DFT results

crystal & symmetry & system & lab value & method & remark & result \\
\hline
trigonal Si$_{2}$GeSn & P3m1, #156 & Sb$_{Sn}$ (next to 3 Ge and 1 Si), site fraction 1/12 & - & r2SCAN+SOC & doubtful & ΔE$_{sub}$ 0.5 eV \\
monoclinic Sr$_{3}$YPd$_{8}$ & Cm, #8 & V$_{Sr}^{×}$ (next to 12 Pd, 3 Sr and 1 Y), 36-site supercell, all Δμ = 0 relative to the elemental phases & - & PET-OMAD-S (machine-learned potential) & - & ΔE$_{f}$ 1.4 eV \\
triclinic Cu$_{3}$Nb$_{2}$O$_{8}$(010) slab & P$\bar{1}$, #2 & 4.8-Å-thick slab & - & PET-OMat-S (machine-learned potential) & not the ground state & surface energy per unit area 1.1 J m-2 \\
monoclinic Ga$_{2}$Al$_{4}$As$_{3}$Sb$_{3}$ & Pm, #6 & V$_{As}^{×}$ (site 2 of 3), 24-site supercell, all Δμ = 0 relative to the elemental phases & - & AM05 & doubtful: it includes the strain energy of another functional's geometry & ΔE$_{f}$ 3.3 eV \\
Te2SeO7 & Pmn21 & - & - & SevenNet-l3i5+D3(BJ) (machine-learned potential) & - & atomic volume 15 Å³/atom \\
monoclinic Sc$_{6}$AsP$_{2}$Sb$_{3}$ & C2/m, #12 & V$_{Sb}^{×}$ (site 1 of 2), periodic cell with 36 atoms & - & r²SCAN & - & mean outward NN displacement Δr around the defect 0.067 Å; maximum atomic displacement in the host lattice 0.081 Å \\
tetragonal LaSc$_{5}$Rh$_{4}$ & P4/mmm, #123 & - & - & r2SCAN+SOC & - & density of electronic states g(E) within roughly 0.4 eV on either side of the Fermi level 0.597 states/eV per atom \\
orthorhombic BaCu$_{2}$Al$_{3}$ & Cmcm, #63 & Zn$_{Cu}$, site fraction 1/8 & - & r2SCAN+rVV10 & - & ΔE$_{sub}$ 0.3 eV \\
tetragonal LaNi$_{2}$SnP(100) slab & P4/nmm, #129 & 10.6-Å-thick slab & - & HSE & doubtful: it includes the strain energy of another functional's geometry & surface energy per unit area 1.1 J m-2 \\
HfGa2-type TiAl$_{2}$ & - & Nb$_{Al}$ (next to 8 Al and 4 Ti), site fraction 1/16 & - & r²SCAN & - & ΔE$_{sub}$ 0.7 eV \\
orthorhombic MgCdZn$_{3}$Te$_{5}$ & Imm2, #44 & Br$_{Te}$ (site 4 of 5), dopant: Br, 10% & - & HSE & - & calculated widest gap in the density of states around E$_{F}$ 1.768 eV; calculated occupied-unoccupied gap 0.000 eV \\
trigonal RbCrS$_{2}$O$_{8}$ & P$\bar{3}$, #147 & - & - & DFT-LDA & - & calculated widest gap in the density of states around E$_{F}$ 1.801 eV; calculated occupied-unoccupied gap 1.801 eV \\
B3 ZnO & - & As$_{O}$, site fraction 1/16 & - & BLYP+D3 & doubtful & ΔE$_{sub}$ 5.1 eV \\
orthorhombic KAs(001) slab & P2$_{1}$2$_{1}$2$_{1}$, #19 & 11.5-Å-thick slab & - & r2SCAN+D3(BJ) & - & surface energy per unit area 0.3 J m-2 \\
orthorhombic ScTaO$_{4}$ & Pmn2$_{1}$, #31 & F$_{O}$ (site 2 of 4), site fraction 1/16 & - & HSE & - & calculated widest gap in the density of states around E$_{F}$ 5.530 eV; calculated occupied-unoccupied gap 0.000 eV \\
TiMo3Se3Te5 & P1 & Sb substituting for Se (next to 1 Mo and 2 Ti), 1 in 6 & - & DFT-LDA & doubtful: it includes the strain energy of another functional's geometry & ΔE$_{sub}$ 2.0 eV \\
trigonal Pb$_{2}$CdSeTe$_{2}$ & P3m1, #156 & Sb$_{Te}$ (next to 6 Pb), site fraction 1/8 & - & WC & - & calculated occupied-unoccupied gap 0.000 eV \\
monoclinic MgCu$_{2}$SiSSe$_{3}$(010) slab & Cm, #8 & 11.9-Å-thick slab & - & PET-OMat-S+D3(BJ) (machine-learned potential) & - & surface energy per unit area 0.8 J m-2 \\
tetragonal Ti$_{6}$Ga$_{2}$N & P4/mmm, #123 & Ga$_{Ti}^{×}$ (14-fold site), periodic cell with 36 atoms & - & r2SCAN-L & - & density of electronic states g(E) within roughly 0.4 eV on either side of the Fermi level 1.030 states/eV per atom \\
tetragonal Co$_{2}$NiGa & P4/mmm, #123 & - & - & GGA-PBEsol & - & atomic volume 11 Å³/atom \\
orthorhombic Hf$_{2}$TaNbGe$_{2}$(001) slab & Immm, #71 & 14.7-Å-thick slab & - & r²SCAN & - & density of electronic states g(E) within roughly 0.2 eV on either side of the Fermi level 0.477 states/eV per atom \\
TiSn2Pt2Se10 & - & neutral Se vacancy (next to 1 Sn and 2 Ti) in a sheet, 30-atom cell & - & r²SCAN & - & thickness t measured between outermost atomic centres 3.576 Å; mean outward NN displacement Δr around the defect 0.370 Å; maximum atomic displacement in the host lattice 0.535 Å \\
monoclinic In$_{2}$S$_{3}$(100) slab & P2$_{1}$/m, #11 & 12.4-Å-thick slab & bulk In2S3 (β, I41/amd): smallest direct gap = 2.03 eV (300 K, optical) & HSE & - & calculated smallest valence-to-conduction band gap at the same k-point 2.172 eV \\
MgHg2Zn5S8 & P3m1 & neutral Hg vacancy (site 1 of 2), 48-atom cell, from the pure elements & - & GGA-PBEsol & - & ΔE$_{f}$ 2.2 eV \\